Simulation summary

At the AM05 level, Sr₂In₂O₅ (P4/mmm) (remark: without LO-TO splitting) shows a highest optical phonon frequency at Γ of 706 cm⁻¹.